Computed values

| Formula | System | Theory | Remark | Result |
|---|---|---|---|---|
| the reaction CHCHCHCHCHO* → CHCHCCHCHO* + H* on Ru(0001) | - | optB88-vdW//rev-vdW-DF2 | the same calculation in rev-vdW-DF2 missed its lab check | activation barrier from the adsorbed reactant 0.38 eV |
| BH2Cl(ads) → BH2(ads) + Cl(ads) on the Mo(110) surface | - | RPBE//rev-vdW-DF2 | the saddle has no imaginary mode on a rigid slab | activation barrier from the adsorbed reactant 0.21 eV; energy of the transition state relative to the gas-phase reactant -1.77 eV |
| reaction Ir(MeCp)(chd)* → Ir(cyclo[CH2CHCHCHCHCH])(MeCp)* + H* on Ir(111) precovered with 3.7 NH per nm² | 1.61 nm² cell, chd: 1,3-cyclohexadiene | rev-vdW-DF2 | this method missed its lab check on clean surfaces' barriers; the barrier may be too high, as the path starts above the reactants' lowest state; the layer rearranges into a higher form than its reference, and a lower one may exist; the search may have missed a lower arrangement of the layer | activation barrier from the adsorbed reactant 1.31 eV; energy of the transition state relative to the gas-phase reactant 0.37 eV |